Calculated properties

[r2SCAN+rVV10] CoRbF₆ [R-3m, no. 166]: largest local spin magnetic moment μ_spin = 1.453 μB
[DFT-HSE06] CoTlCl₃ [P6₃/mmc, no. 194], -2.4% equibiaxial strain in (10-10), other strain components zero: largest local spin magnetic moment μ_spin = 2.693 μB, E(ε) − E(0) = 5.137 meV per atom, ⟨σ∥⟩ (tension positive) = -1.420 GPa
[DFT-r2SCAN] Pt₂Co₃Fe [P2/m, no. 10]: largest local spin magnetic moment μ_spin = 3.075 μB
[DFT-PBEsol] RuPbTeO₆ [P312, no. 149], pressure: 10 GPa: largest local spin magnetic moment μ_spin = 0.958 μB
[DFT-r2SCAN] MoNb₂HfO₆ [R3, no. 146] (remark: doubtful: two programs disagree under PBEsol): largest local spin magnetic moment μ_spin = 0.959 μB
[r2SCAN+rVV10] RuCoF₆ [R-3, no. 148], pressure: 3 GPa: largest local spin magnetic moment μ_spin = 2.790 μB
[rMS-RPBEl] VH₄O₂Br₂ [C2/m, no. 12] (remark: not the ground state): largest local spin magnetic moment μ_spin = 2.691 μB
[LC-ωPBE] FeF₄ [Cmmm, no. 65], under uniaxial strain of +0.75% in the [100] direction (remark: not the ground state): largest local spin magnetic moment μ_spin = 3.246 μB
[DFT-HSE06] CrCuSe₂ [R3m, no. 160], pressure: 10 GPa: largest local spin magnetic moment μ_spin = 3.019 μB
[DFT (LDA)] RhLi₃O₄ [Cmmm, no. 65], (010) plane strained biaxially by +2%: largest local spin magnetic moment μ_spin = 0.919 μB
[PBEsol+SOC] MoFr₂OCl₅ [I4mm, no. 107]: largest local spin magnetic moment μ_spin = 0.804 μB, magnitude of the largest atomic orbital magnetic moment = 0.035 μB
[DFT-r2SCAN] ilmenite-type NiMnO₃ [R-3, no. 148], (0001) plane strained biaxially by -2%: largest local spin magnetic moment μ_spin = 2.503 μB, E(ε) − E(0) = 9.803 meV per atom, ⟨σ∥⟩ (tension positive) = -8.585 GPa [expt.: unstrained NiMnO3 (R-3): ordered moment 2.2 μB (for Mn, neutron diffraction)]